DFT results

MACE-MPA-0 (machine-learned potential) gives Pd2AuCoSn4 [P-3m1] a lowest optical phonon frequency at Γ (imaginary shown as negative) of 57.89 cm^-1.

MACE-MPA-0 (machine-learned potential) gives Ti3Ni3Si2Ge [P-6] a lowest optical phonon frequency at Γ (imaginary shown as negative) of 118.6 cm^-1.